DFT results

Calculations on SrZnO2 (space group Pna21) with DFT (r2SCAN) yield a Froehlich coupling parameter of the electron polaron of 1.57, an electron-polaron binding energy Eb of 93 meV, an electron polaron effective mass of 0.48 m0, a Fröhlich polaron coupling constant for holes of 8.34 and an effective LO phonon energy ħω_LO of 58 meV. Calculations on LaRhS3 (space group Pnma) with DFT (r2SCAN) yield a Froehlich coupling parameter of the electron polaron of 0.920, an electron-polaron binding energy Eb of 21 meV, an electron polaron effective mass of 1.0 m0, a Fröhlich polaron coupling constant for holes of 0.954, a polaronic binding energy of a hole of 22 meV and a h⁺ polaron eff. mass of 1.2 m0. With r2SCAN+rVV10 and r2SCAN, we obtain for SrCl2·2H2O (space group C2/c) a Froehlich coupling parameter of the electron polaron of 2.75, an electron-polaron binding energy Eb of 113 meV, an electron polaron effective mass of 0.71 m0, a Fröhlich polaron coupling constant for holes of 6.72 and an effective LO phonon energy ħω_LO of 40 meV. Calculations on YScO₂(O₂) (space group Cm) with DFT (r2SCAN) yield a Froehlich coupling parameter of the electron polaron of 3.48, an electron-polaron binding energy Eb of 262 meV, a Fröhlich polaron coupling constant for holes of 3.34, a polaronic binding energy of a hole of 250 meV, a h⁺ polaron eff. mass of 4.7 m0 and an effective LO phonon energy ħω_LO of 71 meV.